First-principles data

[BEEF-vdW] In-Sn compound In3Sn5 in Pmmm, neutral V_Sn defect (site 2 of 4), 32-site supercell, μ_In at the In-rich limit (remark: doubtful: it includes the strain energy of another functional's geometry): ΔEf = 0.23 eV
[PBEsol] copper aluminum fluoride (CuAlF6) in R-3, (11-20) surface, 4.8 Å thick film: E_vac − E_CBM = 9.08 eV